DFT results

compound & symmetry & system & theory & remark & result & observed \\
\hline
Ca3PCl3 & Pm-3m & - & LDA & - & longitudinal wave velocity of the polycrystalline aggregate 6.037 km s⁻¹; transverse wave speed c$_{T}$ in a polycrystalline solid 3.540 km s⁻¹; Debye temperature derived from elastic moduli 403.2 K & - \\
IrCo$_{4}$Ni$_{3}$(11$\bar{2}$0) surface & P3m1 & 3.8 Å slab & BLYP & - & density of states N(E) averaged over approximately E$_{F}$ ± 0.2 eV 1.489 states/eV per atom; electron spin polarization in an energy window around E$_{F}$ -58.49 %; largest local spin magnetic moment μ$_{spin}$ 1.935 Bohr magnetons & - \\
TiIr$_{3}$(10$\bar{1}$0) surface & P6$_{3}$/mmc & 9.5 Å slab & r²SCAN & - & workfunction 4.39 eV & - \\
Nb$_{2}$MoSe$_{2}$Te$_{4}$ & P3m1 & S replacing Se ($\mathrm{S_{Se}}$) (site 1 of 2), sublattice concentration 1/8 & MS-B86bl & doubtful: the cells may differ in a second way, such as a distortion that only some of them made, so their differences needn't come from the stated change & density of states N(E) averaged over approximately E$_{F}$ ± 0.4 eV 0.630 states/eV per atom & - \\
zinc telluride (ZnTe) & R$\bar{3}$m & neutral Zn vacancy ($\mathrm{V_{Zn}}$), 28-atom supercell & rVV10 & - & theoretical largest gap near E$_{F}$ 0.594 eV; theoretical electronic gap between occupied and empty levels 0.000 eV & undoped ZnTe (cubic, F-43m): band gap = 2.26 eV (300 K) \\
Au3Cu & Pm-3m & Cd substituting for Cu, 1 in 8 & r²SCAN & - & density of states N(E) averaged over approximately E$_{F}$ ± 0.4 eV 0.287 states/eV per atom & - \\
CoPt$_{3}$Ni$_{2}$Si$_{6}$ & P4mm & Fe replacing Ni ($\mathrm{Fe_{Ni}}$) (site 1 of 2), sublattice concentration 1/8 & r²SCAN & - & density of states N(E) averaged over approximately E$_{F}$ ± 0.4 eV 0.272 states/eV per atom & - \\
HfZrBi(100) surface & I4mm & 11.2 Å slab & r²SCAN & - & density of states N(E) averaged over approximately E$_{F}$ ± 0.2 eV 0.874 states/eV per atom & - \\